Computed values

hydroxylated monoclinic HfO$_2$ ($\bar{1}$11) facet with 2.3 terminal OH and 2.3 μ-OH groups per nm², surface Hf atom (bonded to 7 O; 1.5 Å below the adsorbate-free surface's top heavy atom) beside the adsorbed product of the step O-H* + SiMe3(NMe2) → O-SiMe3* + HNMe2, adsorbed at a surface density of 0.76 × 10¹⁴ per cm² by r2SCAN on r2SCAN+rVV10 geometries (remark: the product may have lower forms) => Bader charge of Hf (ground state) 2.68 e, Bader charge of Hf (with the core hole, counting its charge) 2.82 e
amorphous Si$_3$N$_4$ with NH$_2$ and NH surface densities of 4.3 and 4.3 nm⁻², respectively, Hf atom (in HfI3; bonded to 3 I, and to 3 N of the surface) of reacted HfI4 (split into HfI3 (on N) and I (on Si)), adsorbed at a surface density of 0.86 × 10¹⁴ per cm² by r2SCAN on r2SCAN+rVV10 geometries (remark: one small patch, and a learned potential made the glass; the surface is metastable, as it has a lower form; other products may be lower) => Bader charge of Hf (ground state) 2.23 e, Bader charge of Hf (with the core hole, counting its charge) 2.04 e, adsorbate's gain of Bader electrons with the core hole (which overstates the charge transfer) 0.46
α-cristobalite SiO$_2$ (101) with silanol number α$_{OH}$ = 4.9 nm⁻² (single silanols), Hf atom (in CH4Cl2HfN; bonded to N and 2 Cl, and to 2 O of the surface) of the adsorbed product of the step O-HfCl3* + MeNH2 → O-HfCl2(NHMe)* + HCl (earlier: HfCl4 binds at O-H and loses Cl as HCl), adsorbed at a surface density of 0.61 × 10¹⁴ per cm² by r2SCAN on r2SCAN+rVV10 geometries (remark: the product may have lower forms) => Bader charge of Hf (ground state) 2.48 e, Bader charge of Hf (with the core hole, counting its charge) 2.54 e, adsorbate's gain of Bader electrons with the core hole (which overstates the charge transfer) 0.29
NH/TiN(111) (1 ML, bulk-continuation N sites), Hf atom (in C6H18HfN3; bonded to 3 N, and to 3 N of the surface) of the adsorbed product of the step N-H* + Hf(NMe2)4 → N-Hf(NMe2)3* + HNMe2, adsorbed at a surface density of 1.08 × 10¹⁴ per cm² by r2SCAN on r2SCAN+rVV10 geometries (remark: an idealized termination; the product may have lower forms) => Bader charge of Hf (ground state) 2.42 e, Bader charge of Hf (with the core hole, counting its charge) 2.38 e, adsorbate's gain of Bader electrons with the core hole (which overstates the charge transfer) 0.73
HfSiO$_4$ (space group I4$_1$/amd), hydrogen at an interstitial site, charge state -1 by r2SCAN => Bader charge of Hf (one atom 4.1 Å from the defect's centre) 2.72 e
amorphous HfO$_2$ film with Ti$_3$AlC(001) top and bottom electrodes, Hf atom (bonded to 5 O at 2.05 to 2.15 Å; 2.2 Å from the defect's centre; 2.8 Å into the amorphous HfO2 from the electrode's outer plane) at an O vacancy (1.8 Å into the amorphous HfO2 from the electrode's outer plane) in a stack by r2SCAN (remark: one small model of the interface; the stack's own moments are left out) => Bader charge of Hf (ground state) 2.48 e, gain of electrons on the atom with a core hole (in the bands within about 1 eV of the Fermi level) 0.68
HfZrO$_4$ (space group Pc), aluminum replacing zirconium, polar orthorhombic, layer-by-layer Hf/Zr ordering on (001), defect charge -1 by r2SCAN => Bader charge of Hf (one atom 3.3 Å from the defect's centre) 2.65 e, Bader charge of Hf (one atom 3.4 Å from the defect's centre) 2.65 e, Bader charge of Zr (mean over 2 atoms 3.5 Å from the defect's centre) 2.66 e, Bader charge of Hf (one atom 3.5 Å from the defect's centre) 2.65 e, Bader charge of O (one atom 3.6 Å from the defect's centre) -1.32 e, Bader charge of Zr (one atom 3.8 Å from the defect's centre) 2.66 e
monoclinic HfO$_2$(001) sandwiched between TiN(111) electrodes, Hf atom (bonded to 5 O at 1.99 to 2.39 Å and 1 Ti at 2.96 Å; 2.7 Å into the monoclinic HfO2(001) from the electrode's outer plane) in a stack by r2SCAN (remark: one small model of the interface) => Bader charge of Hf (ground state) 2.16 e, gain of electrons on the atom with a core hole (in the bands within about 1 eV of the Fermi level) 0.36
H–Ge(100)(2×1) with one Ge–H bond per dimer atom, Hf atom (in C6H18HfN3; bonded to 3 N, and to Ge of the surface) of the adsorbed product of the step Ge-H* + Hf(NMe2)4 → Ge-Hf(NMe2)3* + HNMe2, adsorbed at a surface density of 0.78 × 10¹⁴ per cm² by r2SCAN on r2SCAN+rVV10 geometries (remark: the product may have lower forms; less sure, as electrons probably drifted into a level that the hole pulls down) => Bader charge of Hf (with the core hole, counting its charge) 2.00 e, adsorbate's gain of Bader electrons with the core hole (which overstates the charge transfer) 0.44
AlN(10$\bar{1}$0) fully covered with Al-NH$_2$ and N-H groups (one NH$_2$ per top Al, one H per top N), Hf atom (in Cl3Hf; bonded to 3 Cl, and to 2 N of the surface) of the adsorbed product of the step N-H* + HfCl4 → N-HfCl3* + HCl, adsorbed at a surface density of 1.08 × 10¹⁴ per cm² by r2SCAN on r2SCAN+rVV10 geometries (remark: the product may have lower forms) => Bader charge of Hf (ground state) 2.36 e, Bader charge of Hf (with the core hole, counting its charge) 2.38 e, adsorbate's gain of Bader electrons with the core hole (which overstates the charge transfer) 0.45
amorphous Ta$_{36}$Si$_{14}$N$_{50}$ with one Ta atom replaced by Hf, site average by r2SCAN (remark: a learned potential made the glass) => Bader charge of Hf 2.08 e, Bader volume of Hf 11.0 Å³, magnetic moment of Hf 0.1 μB, distance from Hf to its nearest atom 2.06 Å
TiAl$_3$ (space group I4/mmm), hafnium replacing titanium by r2SCAN => Bader charge of Hf 0.65 e, magnetic moment of Hf 0.0 μB, relaxation volume 5.8 Å³, shortest Hf-Al distance 2.76 Å
Al$_3$Sc (space group Pm$\bar{3}$m), Hf_Sc at the (111) APB, R = 1/2[1$\bar{1}$0] by r2SCAN => Bader charge of Hf (on the site nearest the fault plane) 0.69 e, distance from Hf to its nearest atom (on the site nearest the fault plane) 2.798 Å, Bader charge of Hf (far from the fault) 0.76 e, distance from Hf to its nearest atom (far from the fault) 2.89 Å, relaxation volume (far from the fault) -1.8 Å³
bare (110)-oriented molybdenum surface, Hf atom (bonded to 2 H and 8 C, and to 3 Mo of the surface) of intact adsorbed HfCp2Me2, adsorbed at a surface density of 0.89 × 10¹⁴ per cm² by r2SCAN on r2SCAN+rVV10 geometries (remark: partly dissociated, with a bond stretched by over 18%; at best metastable, as a reacted form is lower) => Bader charge of Hf (ground state) 1.72 e, Bader charge of Hf (with the core hole, counting its charge) 1.29 e, adsorbate's gain of Bader electrons with the core hole (which overstates the charge transfer) 1.23
W(001)/Hf$_{0.5}$Zr$_{0.5}$O$_2$/W(001) heterostructure with Hf$_{0.5}$Zr$_{0.5}$O$_2$ in the orthorhombic phase, Hf atom (bonded to 4 O at 2.03 to 2.15 Å and 2 W at 3.18 to 3.39 Å; 2.2 Å into the orthorhombic Hf0.5Zr0.5O2 from the electrode's outer plane that the polarization points towards) in a stack by r2SCAN (remark: one small model of the interface) => Bader charge of Hf (ground state) 2.19 e, gain of electrons on the atom with a core hole (in the bands within about 1 eV of the Fermi level) 0.21
bare (111)-oriented iridium surface, Hf atom (in HfI3; bonded to 3 I, and to 3 Ir of the surface) of reacted HfI4 (split into HfI3 (on Ir) and I (on Ir)), adsorbed at a surface density of 0.98 × 10¹⁴ per cm² by r2SCAN on r2SCAN+rVV10 geometries (remark: other products may be lower) => Bader charge of Hf (ground state) 1.79 e, Bader charge of Hf (with the core hole, counting its charge) 1.46 e, adsorbate's gain of Bader electrons with the core hole (which overstates the charge transfer) 1.16
monoclinic HfO2(001) between TaN(001) electrodes, Hf atom (bonded to 6 O at 2.01 to 2.30 Å; 3.1 Å into the monoclinic HfO2(001) from the electrode's outer plane) in a stack by r2SCAN (remark: one small model of the interface; the stack has a lower, rebuilt form) => Bader charge of Hf (ground state) 2.65 e, gain of electrons on the atom with a core hole (in the bands within about 1 eV of the Fermi level) 0.73
one Hf atom on free-standing pristine monolayer InSe, where it lands by r2SCAN+rVV10 (remark: the atom pulls one of the sheet's from its place) => Bader charge of Hf 1.60 e, Hirshfeld moment of Hf 0.00 μB, net spin moment 0 μB, shortest Hf-Se distance 2.41 Å, shortest Hf-In distance 2.85 Å